bare Pd(111), surface Pd atom (bonded to 9 Pd, and to O of the adsorbate; 0.1 Å above the adsorbate-free surface's top heavy atom) beside intact adsorbed iPrOH, coverage 0.95 per nm² | PBEsol ΔSCF on r²SCAN+rVV10 geometries | core-level Pd 3d5/2 binding energy (from the Fermi level, calibrated to one measured line) 334.92 eV | core-level Pd 3d5/2 binding-energy shift (relative to the substrate's own line) -0.17 eV